Simulation summary

- barium scandium gallium sulfide (Ba<sub>2</sub>ScGaS<sub>5</sub>) (Cmc2<sub>1</sub>, #36): r²SCAN+rVV10 and r²SCAN average longitudinal optical (LO) phonon energy 33 meV
- spinel Ho<sub>2</sub>MgSe<sub>4</sub>: r²SCAN+rVV10 and r²SCAN average longitudinal optical (LO) phonon energy 28 meV
- Ge<sub>2</sub>ON<sub>2</sub> (Imm2, #44): DFT (r2SCAN) average longitudinal optical (LO) phonon energy 78 meV
- SrS2 (I4/mcm): DFT (r2SCAN) average longitudinal optical (LO) phonon energy 28 meV
- gallium aluminum nitride (Ga<sub>3</sub>AlN<sub>4</sub>) (Cm, #8): DFT (r2SCAN) average longitudinal optical (LO) phonon energy 96 meV
- rubidium samarium telluride (RbSmTe<sub>2</sub>) (R-3m, #166): r²SCAN+rVV10 and r²SCAN average longitudinal optical (LO) phonon energy 19 meV
- CdAl<sub>4</sub>P<sub>4</sub>Se (R3m, #160): DFT (r2SCAN) average longitudinal optical (LO) phonon energy 45 meV
- barium calcium sulfide (Ba<sub>4</sub>CaS<sub>5</sub>) (R-3m, #166): r²SCAN+rVV10 and r²SCAN average longitudinal optical (LO) phonon energy 34 meV
- calcium magnesium bismuth antimonide (Ca<sub>2</sub>MgBiSb) (Cmc2<sub>1</sub>, #36): r²SCAN+rVV10 and r²SCAN average longitudinal optical (LO) phonon energy 20 meV
- polar orthorhombic HfO<sub>2</sub> (Pca2<sub>1</sub>, #29): DFT (r2SCAN) average longitudinal optical (LO) phonon energy 76 meV
- hexagonal LiCdBO<sub>3</sub>: DFT (r2SCAN) average longitudinal optical (LO) phonon energy 66 meV
- LaYCu<sub>2</sub>O<sub>2</sub>S<sub>2</sub> (P4mm, #99): DFT (r2SCAN) average longitudinal optical (LO) phonon energy 40 meV
- 4H-AlN (P63mc): DFT (r2SCAN) average longitudinal optical (LO) phonon energy 113 meV
- barium lanthanum oxide (BaLa<sub>2</sub>O<sub>4</sub>) (Fd-3m, #227): DFT (r2SCAN) average longitudinal optical (LO) phonon energy 57 meV
- copper gallium aluminum sulfide (Cu<sub>2</sub>GaAlS<sub>4</sub>) (I-42m, #121): DFT (r2SCAN) average longitudinal optical (LO) phonon energy 43 meV
- lead oxide (Pb<sub>2</sub>O<sub>3</sub>) (R-3, #148): DFT (r2SCAN) average longitudinal optical (LO) phonon energy 52 meV
- LiSrB<sub>3</sub>S<sub>6</sub> (Cc, #9): DFT (r2SCAN) average longitudinal optical (LO) phonon energy 30 meV
- NaNd<sub>3</sub>GeS<sub>7</sub> (P6<sub>3</sub>, #173): DFT (r2SCAN) average longitudinal optical (LO) phonon energy 32 meV
- Bi<sub>2</sub>(SeO<sub>3</sub>)<sub>3</sub> (P2<sub>1</sub>/c, #14): DFT (r2SCAN) average longitudinal optical (LO) phonon energy 44 meV
- barium magnesium arsenide (Ba<sub>2</sub>Mg<sub>2</sub>As<sub>3</sub>) (C2/m, #12): r²SCAN+rVV10 and r²SCAN average longitudinal optical (LO) phonon energy 22 meV
- Ga<sub>5</sub>As<sub>3</sub>S<sub>3</sub> (Pmm2, #25): DFT (r2SCAN) average longitudinal optical (LO) phonon energy 33 meV
- GaPOSe<sub>3</sub> (P1, #1): DFT (r2SCAN) average longitudinal optical (LO) phonon energy 36 meV
- galena (PbS) (Fm-3m, #225): r²SCAN+rVV10 and r²SCAN average longitudinal optical (LO) phonon energy 28 meV
- triclinic YCuW2O8 (P-1): DFT (r2SCAN) average longitudinal optical (LO) phonon energy 52 meV
- yttrium scandium nitride (YScN<sub>2</sub>) (R-3m, #166): DFT (r2SCAN) average longitudinal optical (LO) phonon energy 73 meV
- Mg<sub>2</sub>Si<sub>2</sub>AsP<sub>3</sub> (C2, #5): DFT (r2SCAN) average longitudinal optical (LO) phonon energy 52 meV
- spinel HgIn<sub>2</sub>S<sub>4</sub>: DFT (r2SCAN) average longitudinal optical (LO) phonon energy 28 meV
- CsPrCdTe3 (Cmcm): r²SCAN+rVV10 and r²SCAN average longitudinal optical (LO) phonon energy 17 meV
- pyrite-type CdS<sub>2</sub>: DFT (r2SCAN) average longitudinal optical (LO) phonon energy 25 meV
- LiTcO<sub>4</sub>·3H<sub>2</sub>O (P6<sub>3</sub>mc, #186): r²SCAN+rVV10 and r²SCAN average longitudinal optical (LO) phonon energy 67 meV
- strontium zinc tin sulfide (Sr<sub>2</sub>ZnSnS<sub>5</sub>) (Cmc2<sub>1</sub>, #36): DFT (r2SCAN) average longitudinal optical (LO) phonon energy 27 meV
- rubidium lutetium selenide (RbLuSe<sub>2</sub>) (R-3m, #166): r²SCAN+rVV10 and r²SCAN average longitudinal optical (LO) phonon energy 24 meV